DFT results

Formula; Space group; System; Functional; Remark; Result
adsorbate-free Cu (111) facet; -; Al atom (bonded to 3 Cl, and to 3 Cu of the surface) of intact adsorbed Al2Cl6, adsorbed at an areal density of 1.14/nm²; PBEsol ΔSCF on r2SCAN+rVV10 geometries; "not checked against measurements; partly dissociated, with a bond stretched by over 18%; at best metastable, as a reacted form is lower"; shift in Al 2p3/2 core ionisation energy (binding energy plus adsorbate-free surface work function) relative to aluminum attached to 4 Cl in Al₂Cl₆ gas -3.45 eV
W(CO)₆ on aminated m-HfO₂(001) with 3.8 nm⁻² of bridging NH₂ and 3.8 nm⁻² of bridging OH; -; coverage 0.95 per nm², reacted: WC6H2NO6 (with NH2 from the surface, on Hf); ωB97M-V//r2SCAN+rVV10; "not checked against measurements; the surface is metastable, as it has a lower form; other products may be lower"; reactive adsorption energy E_ads vs. gas-phase adsorbate (more negative = stronger binding) -0.89 eV
rutile GeO₂; P4₂/mnm; Ag atom occupying a Ge lattice site, charge 0, spin 1/2, about D2h symmetry, nucleus: O with 2 Ge at 1.86 to 1.90 Å and 1 Ag at 1.97 Å, 1.97 Å from the atom with the most spin, mean of 4 alike; HSE06; -; "isotropic hyperfine parameter a for ¹⁷O -18.8 MHz; ¹⁷O anisotropic HFCC A_aniso (A∥ = A_iso + 2A_aniso) -7.27 MHz; ¹⁷O nuclear quadrupole coupling e²Qq/h 10.3 MHz; quadrupolar asymmetry parameter η_Q 0.43; net spin within the atom's Voronoi cell 0.038 electrons; local s-channel spin population (PAW-sphere projection) 0.003 electrons"
anatase TiO2 with 2 Y for Ti and 1 W for Ti in 16 formula units; -; lowest arrangement found, stress-free, space group P1; PBEsol; not checked against measurements; calculated VBM–CBM gap 2.16 eV
ZrO₂ (polar orthorhombic Pca2₁) doped with Be on 3.12% of the cation sublattice and charge-balanced by vacancies on 1.56% of O sites; -; (001) layer, +2% biaxial strain, one quasi-random Zr₃₁BeO₆₃ structure, lowest polarization-inversion path found with no constraint on the path, 32 formula units; HSE06 on r2SCAN+rVV10 geometries; "not checked against measurements; the path passes a structure below both polar states; the saddle is unconfirmed"; activation barrier for ferroelectric switching 11.3 meV per formula unit
AlN(0001) after 6.0 HCl per nm² adsorb on a surface having three Al–OH and one Al–H₂O per four top-layer Al atoms; -; removal of one surface atom as NH3(g), 1.00 nm² surface cell; HSE06//r2SCAN+rVV10; "not checked against measurements; a rebuilt layer, which a real surface needn't reach; an upper bound; the polar slab has an unscreened field; the starting surface has a lower form"; lowest-energy removal cost among the sites examined, any ligands taken off the surface 0.68 eV
amorphous oxide with a metal composition of In:Ga:Zn = 1:3:2; -; O atom (neighbours Ga at 1.83 Å (which has 4 O), Ga at 1.88 Å (4 O), Zn at 2.03 Å (4 O)), pristine, quenched model 6; HSE06 ΔSCF on r2SCAN geometries; "not checked against measurements; a learned potential made the glass"; O 1s binding energy relative to the average for oxygen in the defect-free film 0.14 eV
ZnO; -; Sn atom occupying a Zn lattice site next to an interstitial H atom, net spin moment: 0 μB for charge +3, 1 μB for charge +2, metastable defect configuration for charge +3; HISS; "one charge is never the lowest (negative U); the pair isn't bound at some charges; such values missed their lab check"; Franck–Condon shift d_FC in charge state +3, from the geometry of charge state +2 2.36 eV
reaction Ru(dmpd)2* + O* → Ru(dmpd)* + CH3C(CH2)CHC(CH3)CH2O* on Ru(10-11); -; dmpd: 2,4-dimethylpentadienyl; r2SCAN+rVV10//rev-vdW-DF2; "the same calculation in rev-vdW-DF2 missed its lab check; the path may rise further; a lower path, on which other bonds change too, may exist; only an estimate, as no saddle converged"; activation barrier from reactants adsorbed at infinite separation 0.65 eV
hydroxylated rutile SnO2(110), with 4.7 terminal OH and 4.7 bridging OH per nm²; -; ordered monolayer of the silanetriol C4H12O3Si (O-H* + R-Si(OH)3 → O-Si(OH)2R* + H2O, R = butyl), packing density 4.66 molecules/nm², 2 per supercell; r2SCAN+rVV10 on rev-vdW-DF2 geometries; "this kind of calculation missed its lab check; sensitive to the slab's thickness; such changes were mostly too negative; the silanes aren't cross-linked; includes a rearrangement of the surface"; change in work function after coating, taken as the vacuum-level step with band bending neglected 0.16 eV
Ge(100)-(2×1) with one SH and one H per dimer, all SH on the same side of the dimer row; -; reaction S-H* + ZnEt2 → S-ZnEt* + C2H6 (first ligand exchange), 1.28 nm² surface cell; r2SCAN+rVV10; not checked against measurements; "reactant adsorption energy (negative if bound) -0.66 eV; energy change on going from the separated reactants to the separated products -1.83 eV; overall reaction energy at the best site found, separated reactants to separated products -1.96 eV; energy of the adsorbed products relative to the separated reactants, before desorption -2.05 eV; desorption energy E_des (gaseous product) 0.22 eV"
zircon-type HfSiO₄; -; interstitial Mn atom; HSE06; "a lower state may be missing; less sure for a partly filled d or f shell; the host's gap may be too narrow; this method missed its lab check"; "ε(+4/+3) − E_v 0.64 eV; E_c − ε(+4/+3) 6.61 eV; ε(+3/+2) − E_v 1.85 eV; E_c − ε(+3/+2) 5.39 eV; ε(+2/+1) − E_v 4.37 eV; E_c − ε(+2/+1) 2.88 eV"